amorphous In-Ga-Zn-O (In:Ga:Zn = 1:3:6), Zn atom (bonded to 4 O; 3.60 Å from the defect) at an O vacancy holding two H (charge 0; as two H on metals; the missing O was bonded to 4 Zn; nearest metals Zn at 1.8 Å, Zn at 2.1 Å, Zn at 2.4 Å, Zn at 2.8 Å and Ga at 3.4 Å) by DFT (r2SCAN) (remark: not checked against measurements; a learned potential made the glass; with the core hole its sign may differ) → ΔE<sub>B</sub>(Zn 1s, initial state) with respect to the pristine-film Zn average -0.30 eV, initial-state Zn 1s core-level binding energy shift relative to the same atom in the defect-free structure 0.00 eV
amorphous oxide of In and Zn in the atomic ratio 1:1, Zn atom (neighbours O at 1.97, 1.99, 2.01 and 2.13 Å; nearest metal Zn at 2.85 Å; 2.23 Å from the defect) at interstitial H (charge +1; as a hydroxyl; nearest metals Zn at 2.2 Å, In at 2.6 Å, In at 2.7 Å, In at 2.7 Å and In at 2.9 Å) by DFT (r2SCAN) (remark: not checked against measurements; a learned potential made the glass; without the cell's charged background, about 0.2 eV higher per unit of positive charge; with the core hole its sign may differ) → ΔE<sub>B</sub>(Zn 1s, initial state) with respect to the pristine-film Zn average 0.28 eV, initial-state Zn 1s core-level binding energy shift relative to the same atom in the defect-free structure 0.25 eV
amorphous In-Ga-Zn oxide (In:Ga:Zn = 3:2:1), Zn atom (bonded to 4 O; 2.71 Å from the defect) at interstitial H (charge +1; as a hydroxyl; nearest metals Zn at 2.4 Å, In at 2.5 Å, Zn at 2.5 Å, Ga at 2.6 Å and Zn at 2.7 Å) by DFT (r2SCAN) (remark: not checked against measurements; a learned potential made the glass; without the cell's charged background, about 0.2 eV higher per unit of positive charge; with the core hole its sign may differ) → ΔE<sub>B</sub>(Zn 1s, initial state) with respect to the pristine-film Zn average 0.57 eV, initial-state Zn 1s core-level binding energy shift relative to the same atom in the defect-free structure 0.28 eV
amorphous In-Ga-Zn-O (In:Ga:Zn = 1:1:4), Zn atom (bonded to 5 O; 3.84 Å from the defect) at interstitial H (charge -1; as H on metal; nearest metals Zn at 1.7 Å, In at 2.0 Å, Zn at 2.8 Å, In at 3.3 Å and Zn at 3.4 Å) by DFT (r2SCAN) (remark: not checked against measurements; a learned potential made the glass; usually not the lowest form at this charge; without the cell's charged background, about 0.2 eV higher per unit of positive charge; with the core hole its sign may differ) → ΔE<sub>B</sub>(Zn 1s, initial state) with respect to the pristine-film Zn average -0.08 eV, initial-state Zn 1s core-level binding energy shift relative to the same atom in the defect-free structure -0.02 eV
amorphous In-Ga-Zn oxide (In:Ga:Zn = 5:1:6), Zn atom (bonded to 5 O; 3.38 Å from the defect) at interstitial H (charge -1; as H on metal; nearest metals Zn at 1.6 Å, In at 2.0 Å, In at 3.3 Å, In at 3.3 Å and Zn at 3.4 Å) by DFT (r2SCAN) (remark: not checked against measurements; a learned potential made the glass; usually not the lowest form at this charge; without the cell's charged background, about 0.2 eV higher per unit of positive charge; with the core hole its sign may differ) → ΔE<sub>B</sub>(Zn 1s, initial state) with respect to the pristine-film Zn average -0.01 eV, initial-state Zn 1s core-level binding energy shift relative to the same atom in the defect-free structure 0.01 eV
amorphous Ga-Zn oxide (Ga:Zn = 2:1), Zn atom (bonded to 4 O; 3.76 Å from the defect) at an O vacancy with one H 4.1 Å away (charge -1; as H on metal; the missing O was bonded to 2 Ga and 1 Zn; the metals nearest to the vacant site are Zn at 1.3 Å, Ga at 1.4 Å, Ga at 2.5 Å, Ga at 3.3 Å and Ga at 3.7 Å) by DFT (r2SCAN) (remark: not checked against measurements; a learned potential made the glass; metals trap two of the electrons; includes a lasting rearrangement of the glass; without the cell's charged background, about 0.2 eV higher per unit of positive charge; with the core hole its sign may differ) → ΔE<sub>B</sub>(Zn 1s, initial state) with respect to the pristine-film Zn average 0.34 eV, initial-state Zn 1s core-level binding energy shift relative to the same atom in the defect-free structure -0.05 eV
amorphous oxide of In and Zn in the atomic ratio 1:5, Zn atom (bonded to 4 O; to 5 O without the defect; 3.73 Å from the defect) at interstitial H (charge -1; as H on metal; nearest metals Zn at 1.6 Å, Zn at 1.6 Å, Zn at 2.6 Å, Zn at 2.7 Å and Zn at 2.9 Å) by DFT (r2SCAN) (remark: not checked against measurements; a learned potential made the glass; the structure isn't a minimum in HSE06; usually not the lowest form at this charge; includes a lasting rearrangement of the glass; without the cell's charged background, about 0.2 eV higher per unit of positive charge; with the core hole its sign may differ) → ΔE<sub>B</sub>(Zn 1s, initial state) with respect to the pristine-film Zn average -0.29 eV, initial-state Zn 1s core-level binding energy shift relative to the same atom in the defect-free structure -0.23 eV
amorphous oxide of Ga and Zn in the atomic ratio 1:5, Zn atom (bonded to 4 O; 2.40 Å from the defect) at interstitial H (charge +1; as a hydroxyl; nearest metals Zn at 2.4 Å, Ga at 2.5 Å, Zn at 2.6 Å, Ga at 2.6 Å and Zn at 2.8 Å) by DFT (r2SCAN) (remark: not checked against measurements; a learned potential made the glass; without the cell's charged background, about 0.2 eV higher per unit of positive charge; with the core hole its sign may differ) → ΔE<sub>B</sub>(Zn 1s, initial state) with respect to the pristine-film Zn average 0.22 eV, initial-state Zn 1s core-level binding energy shift relative to the same atom in the defect-free structure 0.52 eV
amorphous In-Ga-Zn oxide (In:Ga:Zn = 4:1:1), Zn atom (bonded to 4 O; 2.89 Å from the defect) at an O vacancy holding one H (charge -1; as H on metal; the missing O was bonded to 2 In, 1 Ga and 1 Zn; nearest metals In at 1.7 Å, Ga at 1.8 Å, Zn at 2.3 Å, In at 2.5 Å and Zn at 3.8 Å) by DFT (r2SCAN) (remark: not checked against measurements; a learned potential made the glass; metals trap two of the electrons, and in HSE06 such forms are almost never as stable as charge +1; without the cell's charged background, about 0.2 eV higher per unit of positive charge; with the core hole its sign may differ) → ΔE<sub>B</sub>(Zn 1s, initial state) with respect to the pristine-film Zn average -0.22 eV, initial-state Zn 1s core-level binding energy shift relative to the same atom in the defect-free structure 0.10 eV
amorphous In-Ga-Zn oxide (In:Ga:Zn = 5:1:3), Zn atom (bonded to 5 O; 3.07 Å from the defect) at interstitial H (charge +1; as a hydroxyl; nearest metals Zn at 2.4 Å, Zn at 2.5 Å, Zn at 2.5 Å, In at 2.6 Å and In at 2.7 Å) by DFT (r2SCAN) (remark: not checked against measurements; a learned potential made the glass; the structure isn't a minimum in HSE06; includes a lasting rearrangement of the glass; without the cell's charged background, about 0.2 eV higher per unit of positive charge; with the core hole its sign may differ) → ΔE<sub>B</sub>(Zn 1s, initial state) with respect to the pristine-film Zn average -0.07 eV, initial-state Zn 1s core-level binding energy shift relative to the same atom in the defect-free structure 0.09 eV
amorphous In-Ga-Zn-O (In:Ga:Zn = 2:1:3), Zn atom (bonded to 4 O; to 5 O without the defect; 2.51 Å from the defect) at an O vacancy holding two H (charge +2; as one H on metal and a hydroxyl; the missing O was bonded to 2 In and 2 Zn; nearest metals In at 2.1 Å, In at 2.2 Å, Zn at 2.6 Å, Zn at 3.1 Å and Zn at 3.2 Å) by DFT (r2SCAN) (remark: not checked against measurements; a learned potential made the glass; without the cell's charged background, about 0.2 eV higher per unit of positive charge; with the core hole its sign may differ) → ΔE<sub>B</sub>(Zn 1s, initial state) with respect to the pristine-film Zn average 0.51 eV, initial-state Zn 1s core-level binding energy shift relative to the same atom in the defect-free structure 0.49 eV
amorphous In-Ga-Zn oxide (In:Ga:Zn = 1:3:2), Zn atom (bonded to 4 O; 2.63 Å from the defect) at an O vacancy holding two H (charge 0; as two H on metals; the missing O was bonded to 1 Ga and 3 Zn; nearest metals Zn at 1.7 Å, Zn at 2.0 Å, Ga at 2.3 Å, Zn at 2.9 Å and Ga at 3.2 Å) by DFT (r2SCAN) (remark: not checked against measurements; a learned potential made the glass; with the core hole its sign may differ) → ΔE<sub>B</sub>(Zn 1s, initial state) with respect to the pristine-film Zn average 0.32 eV, initial-state Zn 1s core-level binding energy shift relative to the same atom in the defect-free structure 0.40 eV
amorphous oxide of Ga and Zn in the atomic ratio 5:1, Zn atom (bonded to 3 O; to 4 O without the defect; 1.59 Å from the defect) at an O vacancy (charge 0; the missing O was bonded to 2 Ga and 1 Zn; nearest metals Zn at 1.6 Å, Ga at 1.7 Å, Ga at 1.7 Å, Ga at 3.2 Å and Ga at 3.7 Å) by DFT (r2SCAN) (remark: not checked against measurements; a learned potential made the glass; with the core hole its sign may differ) → ΔE<sub>B</sub>(Zn 1s, initial state) with respect to the pristine-film Zn average 1.01 eV, initial-state Zn 1s core-level binding energy shift relative to the same atom in the defect-free structure 1.00 eV
amorphous oxide of In and Zn in the atomic ratio 2:1, Zn atom (bonded to 4 O; to 5 O without the defect; 2.73 Å from the defect) at an O vacancy (charge +2; the missing O was bonded to 3 In and 1 Zn; nearest metals In at 2.3 Å, In at 2.3 Å, In at 2.6 Å, Zn at 2.7 Å and In at 3.3 Å) by DFT (r2SCAN) (remark: not checked against measurements; a learned potential made the glass; includes a lasting rearrangement of the glass; without the cell's charged background, about 0.2 eV higher per unit of positive charge; with the core hole its sign may differ) → ΔE<sub>B</sub>(Zn 1s, initial state) with respect to the pristine-film Zn average -0.17 eV, initial-state Zn 1s core-level binding energy shift relative to the same atom in the defect-free structure 0.08 eV
amorphous oxide of In and Zn in the atomic ratio 1:2, Zn atom (bonded to 4 O; 3.17 Å from the defect) at an O vacancy with one H 2.9 Å away (charge -1; as H on metal; the missing O was bonded to 4 Zn; the metals nearest to the vacant site are Zn at 1.5 Å, Zn at 1.6 Å, Zn at 1.8 Å, Zn at 2.3 Å and Zn at 3.2 Å) by DFT (r2SCAN) (remark: not checked against measurements; a learned potential made the glass; it may ionize in a larger cell; metals trap two of the electrons, and in HSE06 such forms are almost never as stable as charge +1; without the cell's charged background, about 0.2 eV higher per unit of positive charge; with the core hole its sign may differ) → ΔE<sub>B</sub>(Zn 1s, initial state) with respect to the pristine-film Zn average -0.18 eV, initial-state Zn 1s core-level binding energy shift relative to the same atom in the defect-free structure -0.34 eV
amorphous In-Ga-Zn-O (In:Ga:Zn = 3:1:1), Zn atom (bonded to 4 O; 3.46 Å from the defect) at an O vacancy holding one H (charge -1; as H on metal; the missing O was bonded to 2 In and 1 Ga; nearest metals In at 2.0 Å, Ga at 2.2 Å, In at 2.3 Å, In at 3.4 Å and Ga at 3.6 Å) by DFT (r2SCAN) (remark: not checked against measurements; a learned potential made the glass; metals trap two of the electrons, and in HSE06 such forms are almost never as stable as charge +1; without the cell's charged background, about 0.2 eV higher per unit of positive charge; with the core hole its sign may differ) → ΔE<sub>B</sub>(Zn 1s, initial state) with respect to the pristine-film Zn average 0.36 eV, initial-state Zn 1s core-level binding energy shift relative to the same atom in the defect-free structure 0.04 eV